First-principles data

Zn₂Mg₂Hg₃Se₇ (P1); LDA (remark: doubtful: it includes the strain energy of another functional's geometry); ΔE_mix vs. R3 Hg₃Zn₄Se₇ and R3 Hg₃Mg₄Se₇ 2.419 meV per atom